According to GGA-PBE, a neutral Al vacancy (V(Al)) (site 2 of 3) in ordered Ga0.5Al1.5BN3 in Cm, no. 8 (36-atom simulation cell) has a net spin magnetisation per cell of 3.001 Bohr magnetons and a largest on-site spin moment of 0.501 Bohr magnetons.
At the DFT-LDA level, a neutral C vacancy (V(C)) in CaCN2 (calcium cyanamide) in R-3m, no. 166 (52-atom simulation cell) shows a net spin magnetisation per cell of 2 Bohr magnetons and a largest on-site spin moment of 0.316 Bohr magnetons.
At the GGA-PBEsol level, a neutral W vacancy (site 3 of 3) in W3MoO12 in P4 (32-atom cell) (remark: doubtful) shows a net spin magnetisation per cell of 1.993 Bohr magnetons.
According to r2SCAN meta-GGA, intermetallic Pt3Zn3Al2 in Pm, no. 6 has a unit-cell parameter a of 5.325 Å, a unit cell dimension b of 4.075 Å and a lattice constant c of 5.336 Å.
At the revPBE level, CaCu5-type YNi5 shows a magnetic moment of 0.23 μB per atom.
At the GGA-PBEsol level, substitutional Sb on the Ge site (Sb(Ge)) (site 2 of 3) in ordered Si2.5Ge1.5C in Cm, no. 8 (1 out of 9) shows an energy of substitution of 1.13 eV.
According to GGA-PBE, the (110) surface of NbCoPb in F-43m (6.3 Å film) has a WF of 3.96 eV.
According to MACE-MPA-0 (machine-learned potential), a (11-20)-oriented surface of cesium indium oxide (CsInO2) in P63/mmc, no. 194 (5.1 Å thin film) has a surface energy per unit area of 0.40 J/m^2.
At the GGA-PBE level, a (100)-oriented surface of D022 vanadium trialuminide (9.4 Å thin film) shows a mean NN distance of 2.660 Å, a geometric slab thickness excluding atomic radii of 7.691 Å and a smallest interatomic separation of 2.582 Å.
According to GGA-PBE, In substituting for Zn in Mg3ZnO4 in C2/m (1 in 4) has a unit-cell parameter a of 10.16 Å, a unit cell dimension b of 3.057 Å, a lattice constant c of 5.300 Å, a ⟨d_NN⟩ (dopant site, 6-fold coordination) of 2.256 Å and a change in average atomic volume of 4.068 %.
At the PBE+D3(BJ) level, a sheet of TiSnS4 in C2/m (1 layer) shows a CBM depth below vacuum of 6.28 eV.
At the GGA-PBEsol level, a (110)-oriented surface of zirconium platinum germanide (ZrPtGe) in F-43m, no. 216 (4.3 Å thin film) shows a surface energy per unit area of 1.96 J/m^2.
According to PET-MAD-S 1.6 (machine-learned potential), Cd2AsCl in P3m1, no. 156 has a volume per atom of 29.4 Å³ per atom.
According to GGA-PBEsol, the (110) surface of B2 IrAl in Pm-3m (16.9 Å film) has a D(E) averaged from about 0.2 eV below to about 0.2 eV above E_F of 0.243 states/eV per atom.
According to MACE-MPA-0 (machine-learned potential), titanium tantalum cobalt silicide (TiTaCo2Si2) in Pmn21, no. 31 has a shear modulus (VRH average) of 110.4 GPa and a modulus of elasticity (Hill average) of 284.2 GPa.
At the GGA-PBEsol level, substitutional N on the O site (N(O)) (site 2 of 4) in barium hafnium tin oxide (Ba3Hf2SnO9) in P4/mmm, no. 123 (11.1% N substitution) shows a net spin magnetisation per cell of 1 Bohr magnetons and a largest on-site spin moment of 0.515 Bohr magnetons.